1. Ti3Mo3Ge2Si (P-62m, hexagonal): r2SCAN+SOC DOS within ~0.2 eV of EF 0.746 states/eV per atom
2. Cd3Hg2S5 (R3m, rhombohedral), -3% axial strain in the [0001] direction: CAM-B3LYP V/N 26 Å3/atom